DFT results

Within LDA, a neutral Mg-on-Ni antisite in MgNi₄As₂ (space group P4₂/mnm, No. 136) (28-atom cell, from the pure elements) (remark: doubtful: it includes the strain energy of another functional's geometry) is found to have a formation energy E_f of 0.14 eV.